DFT results

formula; case; theory; remark; result
bare TiN(100) slab; reaction Hf(OtBu)4 → Hf(OtBu)3* + OtBu* (Hf(OtBu)4 = tetrakis(tert-butoxo)hafnium), 1.78 nm² cell; rev-vdW-DF2//r2SCAN+rVV10; "r2SCAN+rVV10 missed its lab check on barriers; crowded by its periodic images"; "activation barrier (from the adsorbed state) 1.73 eV; transition-state energy (relative to the separated reactants) -1.19 eV"
amorphous HfO2 surface with an OH density of 6.7 nm⁻²; "reaction MoCl5 → MoCl4* + Cl* at a full inhibitor layer of acetylacetone (enol) (bound by Hacac + OH* → C5H7O2* + H2O; 3.3 per nm²), 1.19 nm² cell, gas at 10 Pa"; transition-state theory on HSE06-D3(BJ)//r2SCAN+rVV10; "not checked against measurements; an electron may have moved between the precursor and the surface; from a constrained structure, not a true saddle; its electronic state is in doubt; one patch of a glass that a learned potential made; the adsorbed precursor is ionized, so this holds only at about one per cell; the top may be a constrained point on the way into the layer; the top of the way in, as none of the reaction's own was located; with estimated vibrations"; log10 of the rate constant of the reaction from the adsorbed state in s⁻¹ (400 °C) -4.5